Calculated properties

interstitial fluorine in amorphous InGaZnO4 quenched at 3 K/ps (total charge -1, fluoride configuration, first shell of F: Ga/Zn/Zn at 2.08/2.15/2.17 Å) was studied in DFT (r2SCAN) (remark: a learned potential made the glass), where its highest harmonic LVM wavenumber of the defect in a rigid host equals 361 1/cm and its Bader charge of that F equals -0.81 e.